{"formula": "triclinic ordered TcAs1.5P2.5", "sg": "P1", "xc": "DFT (PBEsol)", "formation energy [eV atom⁻¹]": -0.30}
{"formula": "Ni5GeAs", "sg": "P4/mmm", "xc": "DFT (r2SCAN)", "volumetric mass density [g/cm^3]": 8.777, "average distance from each atom to its closest neighbor [angstrom]": 2.377, "lattice parameter a [angstrom]": 3.632, "cell length c [angstrom]": 6.326, "⟨dNN⟩ (Ge site, 12-fold coordination) [angstrom]": 2.514}
{"formula": "orthorhombic Ti2IrSi5", "sg": "C222", "xc": "rev-vdW-DF2", "DOS near EF (about ±0.2 eV) [states/eV per atom]": 0.479}
{"formula": "cubic NaCa4B3N6", "sg": "Im-3m", "xc": "DFT (PBEsol)", "elastic constant C44 [GPa]": 33.26, "ν_VRH": 0.267, "isotropic aggregate VP [km s⁻¹]": 7.611, "vt (polycrystal) [km s⁻¹]": 4.292, "θD^el [K]": 600.1}
{"formula": "monoclinic CuCdAlTe3", "sg": "Cm", "xc": "hybrid DFT (HSE06)", "formation energy [eV atom⁻¹]": -0.52}
{"formula": "orthorhombic WNbSi", "sg": "Pmmn", "xc": "DFT (PBEsol)", "DOS near EF (about ±0.2 eV) [states/eV per atom]": 0.529, "isotropic shear modulus μ (Hill approximation) [GPa]": 100.9, "E_Hill [GPa]": 264.6, "Drude plasma energy ħω_p averaged over directions [eV]": 4.053, "ρ × λ (directional average) [10⁻¹⁶ Ω m²]": 13.71, "ν_VRH": 0.311}
{"formula": "rhombohedral Sn4HgSeTe4", "sg": "R3m", "xc": "DFT (PBEsol)", "lowest zone-centre optic mode frequency (negative when imaginary) [cm^-1]": 33.10}
{"formula": "ilmenite-type ZnTiO3", "sg": "R-3", "case": "+1.5% uniaxial strain along [0001]", "xc": "DFT (r2SCAN)", "remark": "without LO-TO splitting", "highest-frequency Γ mode without LO–TO splitting [cm^-1]": 703}
{"formula": "rhombohedral KMg4Sb3", "sg": "R-3m", "xc": "DFT (PBEsol)", "elastic constant C13 [GPa]": 12.62, "elastic constant C33 [GPa]": 41.76, "elastic constant C44 [GPa]": 17.92, "ν_VRH": 0.233, "isotropic aggregate VP [km s⁻¹]": 3.961, "vt (polycrystal) [km s⁻¹]": 2.337}
{"formula": "tetragonal Cs2TeCl4Br2", "sg": "I4/mmm", "xc": "r2SCAN+D3(BJ)-ATM", "formation energy [eV atom⁻¹]": -1.54}
{"formula": "tetragonal Cs2MnCl5Br", "sg": "I4mm", "xc": "MACE-MPA-0 (machine-learned potential)", "formation energy [eV atom⁻¹]": -1.56}
{"formula": "Li3Hf2ZrSe6", "sg": "P-31m", "xc": "DFT (r2SCAN)", "formation energy [eV atom⁻¹]": -1.50}
{"formula": "B1 caesium fluoride", "case": "+1.6% uniaxial deformation along [001], cell otherwise fixed", "xc": "DFT (PBEsol)", "me* [m_0]": 0.41}
{"formula": "chalcopyrite AgAlS2", "sg": "I-42d", "xc": "DFT (PBEsol)", "static εr": 8.3}
{"formula": "trigonal YGa4AlN6", "sg": "P3m1", "xc": "WC", "V/N [Å³ per atom]": 12.5}
{"formula": "tetragonal CaPdCuGa2", "sg": "I-4m2", "xc": "DFT (r2SCAN)", "ρλ along the c-axis [10⁻¹⁶ Ω m²]": 12.87}